Computed values

With DFT (r2SCAN), we obtain for β-hafnium oxide phosphate a formation energy of -3.12 eV/atom.

With DFT (r2SCAN), we obtain for LiDy2Pd5 (I4/mmm) a formation energy of -0.87 eV/atom.

Calculations on Dy2CdTe4 (Fd-3m) with DFT (r2SCAN) yield a formation energy of -1.35 eV/atom.

With DFT (r2SCAN), we obtain for FeCo$_7$ (Im$\bar{3}$m, #229) a formation energy of -0.05 eV/atom.

Calculations on Y6Co2In (Immm) with DFT-PBEsol yield a formation energy of -0.28 eV/atom.

Calculations on La4Ru (Pbcm) with DFT (r2SCAN) yield a formation energy of -0.17 eV/atom.

With DFT (r2SCAN), we obtain for SmBi$_3$O$_6$ (R$\bar{3}$, #148) a formation energy of -1.81 eV/atom.

With DFT (r2SCAN), we obtain for MgRuO$_4$ (P2/c, #13) a formation energy of -1.62 eV/atom.

With DFT (r2SCAN), we obtain for MoAl2 (I4/mmm) a formation energy of -0.11 eV/atom.

Calculations on perovskite Mn$_2$CrSbO$_6$ with r²SCAN+U+rVV10 yield a formation energy of -2.01 eV/atom.

Calculations on CsTlO2 (R-3m) with vdW-DF-cx yield a formation energy of -1.06 eV/atom.

With r²SCAN+rVV10, we obtain for YTaC$_2$ (R$\bar{3}$m, #166) a formation energy of -0.66 eV/atom.

With DFT (r2SCAN), we obtain for RaSc$_2$O$_4$ (Pnma, #62) a formation energy of -3.44 eV/atom.

Calculations on Ru$_3$AuAl$_4$ (P4/mmm, #123) with DFT (r2SCAN) yield a formation energy of -0.69 eV/atom.

Calculations on Zn$_{23}$Be$_9$O$_{32}$ (P$\bar{4}$, #81) (no spin) with hybrid DFT (HSE06) yield a formation energy of -1.86 eV/atom.

With DFT (r2SCAN), we obtain for Sc$_4$PdTe (Pnma, #62) a formation energy of -0.78 eV/atom.

With DFT (r2SCAN), we obtain for Hf$_{15}$OsGe$_{16}$ (Cm, #8) (no spin) a formation energy of -0.58 eV/atom.

With r²SCAN+rVV10, we obtain for distrontium cerate (Pbam, #55) a formation energy of -3.39 eV/atom.

With r²SCAN+rVV10, we obtain for InAsO$_3$ (R3m, #160) a formation energy of -1.55 eV/atom.

Calculations on skutterudite Sn$_3$Ir$_2$S$_3$ (R$\bar{3}$, #148) with DFT (r2SCAN) yield a formation energy of -0.56 eV/atom.

With DFT (r2SCAN), we obtain for YFe5Al7 (Imm2) a formation energy of -0.36 eV/atom.

With r²SCAN+rVV10, we obtain for SmCr4Al8 (I4/mmm) a formation energy of -0.30 eV/atom.

With DFT (r2SCAN), we obtain for Zr$_8$Pt$_{24}$B (P4mm, #99) (no spin) a formation energy of -1.01 eV/atom.

Calculations on Ti2TaMo2 (R-3m) with DFT (r2SCAN) yield a formation energy of -0.14 eV/atom.